crystal	system	functional	remark	barrier height ΔE‡ above the adsorbed pre-reaction complex [eV]	transition-state energy minus the sum of the isolated reactant energies [eV]	reverse barrier from the adsorbed products [eV]
Si(111), with one H on each top Si atom	etch step (*Si)3Si(OH) + H2O(g) + H2O(g) → (*Si)2Si(OH)2 + *SiH + H2O(g) (H2O breaking the Si-Si back bond, with a second H2O as the proton's relay), 1.15 nm² cell	RPBE//r²SCAN+rVV10	r2SCAN+rVV10 missed its lab check on barriers	2.95	2.59	2.10